crystal, space group, case, functional, ΔE_sub [eV]
CaMg₂Bi₂, #164, "Bi-site Sb, on 1 of 12 sublattice sites", DFT-LDA, -0.4